Computed values

At the PET-OMat-S (machine-learned potential) level, NiPt<sub>2</sub>Re [P4/mmm, tetragonal] shows a lowest optical phonon at the zone centre (negative if imaginary) of 72.47 cm⁻¹.